## a single W adatom on Cu(100)
r2SCAN+rVV10 results
remark: functionals disagree on its spin
energy change upon incorporation by exchange with a surface atom: -1.316 eV